Calculated properties

[transition-state theory on RPBE with PBEsol's prefactor] a single Ru adatom at an A step (with a square microfacet), with Cu in every third site of its edge, of Ru(0001) (remark: the same calculation in r2SCAN+rVV10 missed its lab check on barriers; the added element's arrangement is assumed): terrace site-to-site jump frequency per path at 25 °C = 0.044 s⁻¹, terrace site-to-site jump frequency per path at 100 °C = 27 s⁻¹, terrace site-to-site jump frequency per path at 250 °C = 41000 s⁻¹, terrace site-to-site jump frequency per path at 400 °C = 2.4e+06 s⁻¹
[PBEsol on HSE06 geometries] alpha-quartz SiO2 (P3_221), N-C pair (NO–CO), charge 0, spin 1/2, about C1 symmetry, nucleus: N with 1 C at 1.45 Å and 2 Si at 1.75 to 1.76 Å, part of the defect, 1.45 Å from the atom with the most spin: isotropic ¹⁴N hfcc = 1.71 MHz, ¹⁴N dipolar HFCC A_dip (A∥ = A_iso + 2A_dip) = 10.0 MHz, ¹⁴N quadrupole coupling constant e²qQ/h = 2.79 MHz, N↑ − N↓ in the atom's Voronoi cell = 0.193 electrons
[B2GP-PLYP-D3(BJ)//ωB97X-D3(BJ)] the gas-phase dissociative electron attachment e⁻ + AsH2(NH2) → AsH2 + NH2⁻ (remark: not checked against measurements): thermodynamic threshold energy at 0 K = 2.01 eV
[HSE06] 4H-SiC (P6_3mc), O-As pair (OC–AsSi), 4H polytype, charge +2, spin 1/2, on the hexagonal site of C and the quasi-cubic site of Si, about Cs symmetry, nucleus: O with 3 Si at 1.84 to 1.85 Å, part of the defect, 2.56 Å from the atom with the most spin: ¹⁷O principal hyperfine coupling constant (smallest in magnitude) = -94.0 MHz, ¹⁷O A-tensor eigenvalue of intermediate magnitude = -94.0 MHz, oxygen-17 hyperfine interaction tensor eigenvalue farthest from zero = -136 MHz, core-polarisation term of the isotropic ¹⁷O HFCC = 10.4 MHz
[optB88-vdW//rev-vdW-DF2] AlClF2* → AlClF* + F* on the Al-terminated RuAl(100) surface (remark: this method puts whole depositions too far uphill): reaction energy for separately adsorbed reactants and products = 0.71 eV
[HSE06 ΔSCF on r2SCAN+rVV10 geometries] (NH2 + H)/Si(100)-(2×1) (one pair per dimer, all NH2 on one side of the row), C atom (bonded to H and 2 C; one of 3 alike) of intact adsorbed MgCp2, θ = 0.85 nm⁻² (remark: not checked against measurements; partly dissociated, with a bond stretched by over 18%): C 1s BE shift from Cp2Mg vapor (reference atom: C bonded to H, 2 C and Mg) = -2.86 eV
[r2SCAN] ZrO2, polar orthorhombic phase (Pca21), stress-free, lowest unconstrained path found for polarization reversal in 32 formula units (remark: not checked against measurements; its saddle is one of uniform reversal): polarisation switching barrier = 40.8 meV per formula unit
[HISS] N_O in low-density a-InGaZnO4 (5.53 g/cm³), oxygen position formerly bound to gallium (1.90 Å) and indium (2.25, 2.25, 2.32 Å), electron chemical potential at the CBM, atomic references ½N2 and ½O2 (remark: a learned potential made the glass; not checked against measurements, and a related check on crystals missed; one site in one model): defect formation energy E^f[X^q] for q = +1 = 5.99 eV, defect formation energy E^f[X^q] for q = -1 = 3.88 eV
[PBEsol + Landauer transport] O at the Σ = 9 (114)[1-10] symmetric tilt grain boundary in bcc Mo, interstitial site, solute coverage 1.19 atoms/nm² (remark: the same calculation in r2SCAN missed its lab check on pure metals' clean boundaries): segregation-induced change in GB specific resistance = 0.072 fΩ m², specific resistance (resistance × area) = 0.914 fΩ m², mean electron reflection probability = 53.7 %, Landauer–Büttiker conductance per unit area = 0.5876 ×10¹⁵ S/m²
[r2SCAN+rVV10] hexafluorobutadiene adsorbed on hydroxylated monoclinic HfO2(-111), with 2.3 terminal OH, 2.3 bridging OH and 2.3 H2O per nm², coverage 0.76 × 10¹⁴ cm⁻², molecular state (remark: not checked against measurements; at best metastable, as a reacted form is lower in r2SCAN+rVV10): adsorption energy, negative when adsorption is favourable = -0.76 eV
[ωB97M-V/SMD//B3LYP-D4] intermediate in the aqueous cleavage of the Si-Cl bond of Si(OH)3-Cl by acid hydrolysis with H3O⁺, 3 further explicit waters, etchant at 1 mol/L, associative path; at this point: adduct: Si(central)–Cl(leaving) Wiberg index = 0.58, charge of the central Si in Knizia's intrinsic atomic orbital scheme = 1.79 e, leaving Cl atom charge (IAO) = -0.55 e
[transition-state theory on r2SCAN+rVV10] bare Ge(100) in the p(2×2) buckled-dimer reconstruction, reaction PH3 → PH2* + H*, 1.28 nm² supercell, gas pressure 10 Pa (remark: this method missed its lab check on sticking probabilities; a lower path may exist): Arrhenius activation energy Ea with the adsorbed state as initial state, T = 250 °C = 0.51 eV, lg(A/s⁻¹) for the forward reaction of the adsorbed reactant, T = 250 °C = 12.2, log10[k(250 °C)/s⁻¹] for the adsorbed precursor state reacting = 7.3, log kb (base 10, backward reaction, s⁻¹) at 250 °C = 3.7, log10 of the site-normalised forward rate (s⁻¹) at 250 °C, reverse step neglected = 4.5
[r2SCAN] La-doped antipolar orthorhombic Pbca Hf0.5Zr0.5O2 with 6.25% La on the cation sites and 1.56% charge-compensating O vacancies on the O sites, coherent with the (111) plane of the polar phase at -2% biaxial strain, in its own most stable orientation, one SQS supercell (Hf15Zr15La2O63) (remark: not checked against measurements): ΔE relative to the polar Pca2_1 film = -2.4 meV per formula unit
[r2SCAN] As substituting for Si at the coincidence interface of B20 CoSi(001) with Ta-terminated WC-type TaN(0001), area per solute 1.54 nm², supercell with 8:21 surface cells, rotation angle 0°, in-plane strains in TaN of -0.5% and -1.5% (remark: this method missed its lab check; an idealized interface, with no sites tried inside the TaN; the host has moments that may be an artifact; the interface was relaxed in a higher electronic state; the conductor would break within itself first): Rice-Wang ΔW_sep per solute, solute retained on the cleaved CoSi surface (< 0 embrittling) = -1.08 eV, change in work of separation per unit area, solute on the CoSi fracture surface = -0.11 J m-2
[CCSD(T)//ωB97X-D3(BJ)] gas-phase dipolar dissociation e⁻ + ScS → Sc⁺ + S⁻ + e⁻ (remark: not checked against measurements): thermodynamic threshold energy at 0 K = 9.33 eV
[r2SCAN] interstitial H in amorphous In-Zn-O with an In/Zn atomic ratio of 5/1, -1 charge state, OH with O bonded to In×3 (2.19/2.22/2.44 Å), d(H···O) = 1.82 Å to the next O (remark: a learned potential made the glass; this method's wavenumbers just missed their lab check): harmonic O-H stretching frequency = 3384 cm^-1, R_O-H = 0.984 Å, net atomic charge of H from Bader analysis = 0.59 e
[RPBE//rev-vdW-DF2] reaction N2* → 2 N* on N-terminated ε-TaN(10-11) (remark: not checked against measurements): reaction energy for separately adsorbed reactants and products = -1.51 eV
[RPBE-D3//r2SCAN+rVV10] H2Se adsorbed on bare α-Al2O3(0001), coverage 0.73 per nm², intact (remark: not checked against measurements; at best metastable, as a reacted form is lower in r2SCAN+rVV10): adsorption energy, negative when adsorption is favourable = -0.92 eV
[ωB97M-V//r2SCAN+rVV10] a-Si3N4 slab terminated by NH2 (4.3 nm⁻²) and NH (4.3 nm⁻²), reaction [C6H4N3]* + MoO2Cl2 → Cl* + [C6H4N3]MoO2Cl at a full inhibitor layer of benzotriazole (bound by benzotriazole + NH2* → C6H4N3* + NH3; 3.4 per nm²), cell footprint 1.16 nm² (remark: not checked against measurements; an unconfirmed saddle; its edge-sharing tetrahedra may be unusually reactive; one patch of a glass that a learned potential made; the slab has a lower form): ETS − E(separated reactants) = 0.51 eV, activation barrier relative to the adsorbed state = 1.40 eV
[LAK on r2SCAN geometries] amorphous In-Ga-Zn oxide (In:Ga:Zn = 1:3:6), Zn atom (neighbours O at 1.94, 1.96, 1.99 and 2.03 Å; H at 1.81 Å; nearest metal Zn at 2.84 Å; 1.81 Å from the defect) at interstitial H (charge 0; as H on metal; nearest metals Zn at 1.8 Å, Zn at 2.4 Å, Ga at 2.7 Å, Ga at 2.8 Å and In at 3.3 Å) (remark: a learned potential made the glass; the structure isn't a minimum in HSE06; the isotropic part lacks core polarization; this form is never the stable one in HSE06): zinc-67 isotropic hyperfine constant = -54.2 MHz, smallest-magnitude ⁶⁷Zn A-tensor principal component = -40.8 MHz, intermediate-magnitude ⁶⁷Zn A-tensor principal component = -50.3 MHz, largest-magnitude principal component of the zinc-67 hyperfine interaction = -71.7 MHz
[HSE06 on r2SCAN+rVV10 geometries] Na-doped rocksalt Zn0.67Mg0.33O with 4.17% cation substitution and charge-compensating vacancies on 2.08% of the oxygen sites, zero pressure, one Zn30Mg16Na2O47 SQS (remark: not checked against measurements): valence band edge relative to the wurtzite VBM, with levels aligned at the anions = 0.29 eV, CBM relative to wurtzite CBM (aligned at the anions) = 0.01 eV
[r2SCAN with a full core hole] amorphous In2O3, O atom (neighbours In at 2.09 Å (which has 5 O), In at 2.12 Å (5 O), In at 2.21 Å (6 O)), defect-free, quenched sample 3, 1 eV broadening, energy scale calibrated to ZnO's measured peak (remark: not checked against measurements; a learned potential made the glass): absolute height of the 1st of 3 peaks in the oxygen K-edge absorption spectrum = 0.92 Mb, oxygen K-edge photoabsorption cross section at peak 2 of 3 = 0.85 Mb, oxygen K-edge X-ray absorption cross section at peak 3 of 3 = 0.32 Mb
[r2SCAN] wurtzite GaN with Gd on 8.33% of the cation sites, (0001) film at +2% biaxial strain, one quasi-random Ga44Gd4N48 cell (remark: not checked against measurements): piezoelectrically stiffened longitudinal sound velocity along the c axis = 7.18 km/s
[r2SCAN+rVV10] one Bi adatom on free-standing monolayer h-BN with a four-atom hole (one N and its three neighbours) whose 6 rim atoms each carry one H, adsorption configuration, supercell of 74 atoms excluding the adatom: highest occupied level relative to vacuum on the atom side = -5.58 eV, LUMO energy relative to the vacuum level on the atom's side = -3.20 eV
[RPBE + transition-state theory with r2SCAN vibrations] Al2 Ti1 (Cmmm), Al vacancy defect (VAl), a < b setting (remark: the same calculation in r2SCAN missed its lab check on diffusion in compounds): lg D of the migrating defect in the [001] direction (c axis), D in cm² s⁻¹, 300 °C = -10.5
[B2GP-PLYP-D3(BJ)//ωB97X-D3(BJ)] dissociative electron ionisation of an isolated TiH molecule (products: Ti, H⁺, 2 e⁻) (remark: not checked against measurements; a ground state's spin is unsure): thermodynamic threshold energy at 0 K = 15.68 eV
[RPBE//r2SCAN+rVV10] clean Si(001)-(2×1) with its surface layer replaced by Sb, neutral As atom on Si's site, cell cross-section 2.36 nm² parallel to the surface (remark: r2SCAN+rVV10 missed its lab check; includes a rearrangement of the surface): layer-9-to-layer-3 segregation energy, beneath-dimer-row position, negative values favour segregation = 0.02 eV
[rev-vdW-DF2] IrI* → Ir* + I* on the Al,Ir-terminated (110) face of IrAl (remark: this method puts whole depositions too far uphill): reaction energy for separately adsorbed reactants and products = 0.17 eV
[PBEsol] diffusion of the Al vacancy along the Σ11 (113)[1-10] symmetric tilt grain boundary in L12 Al3Sc (remark: not checked against measurements): Em along [1-10] = 0.64 eV, Em along [33-2] = 1.12 eV, minimum migration barrier over directions, relative to the bulk value = -0.35 eV, migration barrier in the easiest direction minus the bulk's, plus the segregation energy = -0.31 eV
[r2SCAN+rVV10 with PBEsol's Born charges and ε∞] anatase cell of 8 TiO2 units with 1 of its titanium atoms replaced by silicon, (001) epilayer, biaxial strain +2%, SG P-42m, parent anatase axes, a ≤ b, single domain, T = 0 K, const. strain (remark: this method missed its lab check): Tr(ε_static)/3 = 73.5, static dielectric constant perpendicular to the film = 23.0, static dielectric constant along a = 98.7, static dielectric tensor component εbb = 98.7, zero-frequency relative permittivity for E ∥ c = 23.0
[r2SCAN+rVV10 with PBEsol's Born charges and ε∞] perovskite SrTiO3 with 1 Hf for Ti in 4 formula units, (001) film clamped to the lattice of SrMoO3, space group P1, pseudocubic axes a ≤ b, single domain at 0 K and fixed strain (remark: this method missed its lab check; for one orientation of the dopants; the cell is polar, so this may be a frozen ferroelectric's response; omits the quantum motion that keeps real SrTiO3 non-polar): smallest principal component of the static permittivity tensor = 52.6, middle eigenvalue of the static dielectric tensor = 68.6, static dielectric constant κ along the highest-permittivity principal axis = 91.9
[r2SCAN+rVV10] short-circuited thin-film capacitor of (001)-oriented P4mm BaTiO3 contacted by the SrO planes of two SrRuO3(001) electrodes, 17 cation planes thick, ending in TiO2, cubic perovskite SrRuO3 strained to fit the film, abrupt single-domain model, with Hf in place of all the outermost cations at its top interface, polarized toward the top interface, at the interface that the polarization points toward (remark: not checked against measurements): height of the first electrode layer above the film's outermost cations = 2.09 Å, interface-plane rumpling on the electrode side = 0.16 Å, Bader charge per unit area of the electrode half nearer the interface = 0.02 e/nm², average Bader charge of the film's outermost O atoms = -1.37 e, maximum vertical offset Δz of the film's O from its outermost cations (positive toward the electrode) = -0.13 Å